Computed values

antipolar o-ZrO₂ (Pbca) doped with 3.12 cat.% Y and with Cl on 1.56% of the anion sites, cell and ions relaxed to zero stress, single Zr₃₁YO₆₃Cl SQS cell by r2SCAN+rVV10 -> cell volume normalised by the number of cation sites 34.11 Å^3
layered hexagonal (held flat) Zn0.67Mg0.33O with Ca on 8.33% of the cation sites, stress-free, one quasi-random Zn28Mg16Ca4O48 cell by r2SCAN+rVV10 -> cell volume normalised by the number of cation sites 22.95 Å^3, c/a lattice parameter ratio 1.253
polar orthorhombic (Pca21) Hf0.25Zr0.75O2 with Gd on 6.25% of the cation sites and compensating vacancies on 1.56% of the O sites, stress-free, one quasi-random Zr23Hf7Gd2O63 cell, uniform polarization reversal with the polar and spacer layers swapping roles by r2SCAN+rVV10 (remark: 4f levels left out) -> saddle-point volume per cation site 34.18 Å^3, calculated bandgap energy (at the transition state) 4.0 eV
layered hexagonal (held flat) ZnO with Be on 8.33% of the cation sites, clamped to the wurtzite phase's (0001) plane at -3% biaxial strain, one quasi-random Zn44Be4O48 cell by r2SCAN+rVV10 -> cell volume normalised by the number of cation sites 23.27 Å^3, c/a lattice parameter ratio 1.834, half the trace of the in-plane stress tensor (tensile positive) -8.0 GPa
polar orthorhombic ZrO₂ (space group Pca2₁), 0% biaxially strained (011) film, homogeneous polarization reversal, O ions traversing the metal planes, Pbcm path by r2SCAN+rVV10 -> saddle-point volume per cation site 33.09 Å^3, calculated bandgap energy (at the transition state) 4.5 eV
wz-GaN:Zn,W with 37.5% Zn and 12.5% W as percentages of all cation sites, fully relaxed, one Ga₂₄Zn₁₈W₆N₄₈ SQS, lowest unconstrained polarization switching pathway found for 48 f.u. by r2SCAN+rVV10 -> saddle-point volume per cation site 24.40 Å^3, c/a at the transition state 1.639
polar orthorhombic (Pca21) ZrO₂ with Sn on 6.25% of the cation sites, εxx = εyy = -2% referred to the polar phase's (111) plane, this phase's own lowest-energy orientation, one SQS realization, Zr₃₀Sn₂O₆₄ by r2SCAN+rVV10 -> cell volume normalised by the number of cation sites 33.08 Å^3, half the trace of the in-plane stress tensor (tensile positive) -8.2 GPa
polar orthorhombic (Pca21) Hf0.5Zr0.5O2 with Lu on 6.25% of the cation sites and compensating vacancies on 1.56% of the O sites, (001) film at +2% biaxial strain, one quasi-random Hf15Zr15Lu2O63 cell, uniform polarization reversal with the polar and spacer layers swapping roles by r2SCAN+rVV10 -> saddle-point volume per cation site 34.89 Å^3, calculated bandgap energy (at the transition state) 3.9 eV